Computed values

Calculations on the reaction Si-C + H2O → Si-OH + H-C of one molecule with one Si-C bond in hydrogenated amorphous silicon carbonitride (SiCN:H) with 21% H (modelled as Si46N32C26H28) (at one 1.92 Å bond picked for a low transition state, with the attacked Si bonded to 1 H, 1 N and 2 C, and the leaving C to 1 H and 3 Si at angles of 97°, 112° and 133° to the bond) with r2SCAN on r2SCAN+rVV10 geometries (remark: barely checked against measurements; the glass is a bond-switching model; other bonds change too; this glass's gap and easiest reactions may be those of defects; probably about 0.2 eV too low, to judge by coupled cluster on molecules) yield an E<sub>TS</sub> (vs. free gas + empty glass) of 0.35 eV and an E<sub>TS</sub> − E(lowest state of the molecule beside the bond) of 0.66 eV. With r2SCAN on r2SCAN+rVV10 geometries, we obtain for the reaction Si-O + HF → Si-F + H-O of one molecule with one Si-O bond in organosilicate glass (SiCOH) with one methyl group to three Si (modelled as Si30C10O55H30) (at one 1.6 Å bond picked as typical, with the attacked Si bonded to 4 O, and the leaving O to 2 Si at an angle of 164° to the bond) (remark: barely checked against measurements; the glass is a bond-switching model; probably about 0.2 eV too low, to judge by coupled cluster on molecules; the highest of 2 saddles; a higher saddle may lie on the way) an E<sub>TS</sub> (vs. free gas + empty glass) of 1.08 eV and an E<sub>TS</sub> − E(lowest state of the molecule beside the bond) of 1.42 eV. With optB88-vdW//r2SCAN+rVV10, we obtain for the reaction [C6H15O3Si]* + MoO2Cl2 → Cl* + [C6H15O3Si]MoO2Cl* at a full inhibitor layer of trimethoxy(propyl)silane (bound by Si(nPr)(OMe)3 → SiC6H15O3* + ½ H2; 1.9 per nm²) on clean (0001) facet of Ru (cell footprint 1.57 nm²) (remark: not checked against measurements; the top may be a constrained point on the way into the layer) a saddle-point energy relative to the isolated reactants of -0.22 eV. With optB88-vdW//r2SCAN+rVV10, we obtain for the reaction [C2H3O2]* + WF6 → F* + [C2H3O2]WF5 at a full inhibitor layer of acetic acid (bound by AcOH + OH* → C2H3O2* + H2O; 3.4 per nm²), less one molecule per cell, on amorphous SiO<sub>2</sub> surface bearing 4.1 OH groups per nm² (cell footprint 1.45 nm²) (remark: not checked against measurements; an unconfirmed saddle; one patch of a glass that a learned potential made; the slab has a lower form) a saddle-point energy relative to the isolated reactants of 0.29 eV and an activation barrier from the adsorbed state of 0.82 eV.